Simulation summary

formula  theory  remark  result
rhombohedral RbDyS2(10-14)/chalcopyrite-type zinc tin antimonide (110)  r²SCAN+rVV10 with HSE06 band edges  4f levels left out  valence band offset of RbDyS2 with respect to ZnSnSb2 -1.89 eV; conduction band offset of RbDyS2 with respect to ZnSnSb2 0.883 eV
Fm-3m RbF(100) on Pm-3m ScF3(100)  r²SCAN+rVV10 with HSE06 band edges  -  valence band offset of RbF with respect to ScF3 2.44 eV; conduction band offset of RbF with respect to ScF3 1.39 eV
orthorhombic platinum tetrafluoride (100)/rhombohedral ferric oxide (01-12)  r²SCAN+rVV10 with HSE06 band edges  -  valence band offset of PtF4 with respect to Fe2O3 -0.511 eV; conduction band offset of PtF4 with respect to Fe2O3 -0.652 eV
orthorhombic ruthenium diphosphide (010)/rhombohedral alumina(01-12)  r²SCAN+rVV10 with HSE06 band edges  -  valence band offset of RuP2 with respect to Al2O3 3.19 eV; conduction band offset of RuP2 with respect to Al2O3 -3.96 eV